Calculated properties

Crystal, Space group, Case, Method, Remark, Result
trigonal BaMnP2S8, P-3, "Ti-on-P substitution (Ti_P), 1 out of 6", SOGGA, "doubtful: the moment doesn't fit the electron count, so bands are partly filled on this k-mesh", total magnetic moment per cell 8.293 Bohr magnetons; largest single-site spin moment (m_max) 2.816 Bohr magnetons
rhombohedral Mn3PtS8, R-3m, "two-dimensional structure, N = 2 layers", rVV10, -, magnetic moment 0.8 μB/atom